Compound	Case	Functional	Remark	E_onset (O K-edge, σ = 0.25 Mb) [eV]	Normalized first moment of the O K-edge XAS spectrum over 528–548 eV [eV]	O K-edge XAS peak position (1st of 2 peaks) [eV]	hν at the 2nd of 2 O K-edge absorption maxima [eV]
amorphous form of InGaZnO₄	O atom (neighbours Ga at 1.89 Å (which has 4 O), Ga at 1.91 Å (4 O), Zn at 2.08 Å (4 O), Zn at 2.14 Å (4 O); 2.8 Å from the defect) at an O vacancy (charge 0; the missing O was bonded to 2 Ga and 1 Zn; nearest metals Ga at 1.3 Å, Zn at 1.9 Å, Ga at 2.5 Å, Ga at 3.1 Å and Zn at 3.4 Å), 1 eV smearing, energy calibration from the experimental ZnO peak position	r2SCAN with a full core hole	such values missed their lab check; a learned potential made the glass	532.85	538.71	535.4	546.6